Simulation summary

tetragonal Ba2Zr6BCl17 in I4/m, at a pressure of 0.5 GPa; PBEsol; change in volume: -2.595 %
hexagonal intermetallic NiCoIn in P6_3/mmc, at a pressure of 8 GPa; PBE; change in volume: -5.179 %